First-principles data

When a SrCl2 (111)/Li2CeP2 (0001) junction is calculated with r2SCAN+rVV10 with HSE06 band edges, the valence band offset E_v(film) − E_v(substrate) is -4.13 eV and the conduction band offset E_c(film) − E_c(substrate) is 1.08 eV. We ran r2SCAN+rVV10 on Fm-3m ZrN(100) on Pm-3n Nb3Ge(100) and found that its interface separation energy is 2.64 J m-2, its shortest nearest-neighbour distance across the interface is 2.13 angstrom and its work function of the film minus that of the substrate is -1.54 eV. When ScSe (100)/NdHg (100) is calculated with r2SCAN+rVV10, the interface separation energy is 1.67 J m-2, the shortest nearest-neighbour distance across the interface is 2.88 angstrom and the work function of the film minus that of the substrate is -0.133 eV. We ran r2SCAN+rVV10 on BaMg2As2 (0001)/ZnO (11-20) and found that its interface separation energy is 1.70 J m-2, its shortest nearest-neighbour distance across the interface is 1.94 angstrom and its dipole-induced potential shift at the interface is -1.13 eV. When the LaCu2 (10-10)/BaSnO3 (110) interface, lattice match 2 is calculated with r2SCAN+rVV10 with HSE06 band edges (remark: this method failed a lab check: a barrier's change between two metals on one substrate), the electron injection barrier is -0.531 eV and the hole injection barrier is 3.12 eV. When AlN (10-10)/MgO (100) is calculated with r2SCAN+rVV10, the interface separation energy is 1.42 J m-2, the shortest nearest-neighbour distance across the interface is 1.86 angstrom and the dipole-induced potential shift at the interface is 1.77 eV. When an AlN (11-20)/cubic C (110) junction is calculated with r2SCAN+rVV10 with HSE06 band edges, the valence band offset E_v(film) − E_v(substrate) is -2.17 eV and the conduction band offset E_c(film) − E_c(substrate) is -1.83 eV. We ran r2SCAN+rVV10 on the RuO2 (110)/single-layer BiOBr junction and found that its work per unit area to rigidly separate the interface is 0.410 J m-2, its sheet-to-surface distance is 2.18 angstrom, its work function Φ of the contact is 5.47 eV and its shift of the vacuum level caused by the 2D overlayer is -0.314 eV.